DFT results

[DFT-HSE06] regular Hf atom (as a self-trapping site) near the interface of amorphous HfO2 on amorphous InGaZn4O7, within a-HfO2, 3.4 Å beyond interface 2, first shell of 6 O (remark: one site in one model; shallow levels aren't counted): q for E_VBM ≤ EF ≤ E_CBM in a-InGaZn4O7 = 0.00 e
[HISS] interstitial indium near the interface between amorphous Al2O3 and the underlying amorphous InGaZn4O7, 4.5 Å into the amorphous Al2O3 from interface 2, bonded to 6 O at charge +3, bonded to 1 Al + 1 O at charge +1 (remark: one site in one model; shallow levels aren't counted): q for E_VBM ≤ EF ≤ E_CBM in a-InGaZn4O7 = 3 e